Formula  System  Theory  Remark  VBM position with the wurtzite VBM as zero, anion-aligned [eV]  CBM offset from the wurtzite phase with alignment at the anions [eV]
vacancy-compensated La-doped zinc-blende Zn0.67Mg0.33O (La on 4.17% and vacancies on 2.08% of cation sites)  zero external stress, random alloy modelled by one Zn29Mg16La2O48 SQS  HSE06 on r²SCAN+rVV10 geometries  not checked against measurements  -0.09  -0.11
layered hexagonal (held flat) ZnO with Na on 8.33% of the cation sites and Y on 8.33% of the cation sites  stress-free, one quasi-random Zn40Na4Y4O48 cell  HSE06 on r²SCAN+rVV10 geometries  not checked against measurements  0.00  0.01
layered hexagonal (held flat) Al0.75Sc0.25N with C on 2.08% of the anion sites and O on 2.08% of the anion sites  stress-free, one quasi-random Al36Sc12CN46O cell  HSE06 on r²SCAN+rVV10 geometries  not checked against measurements  0.82  -0.32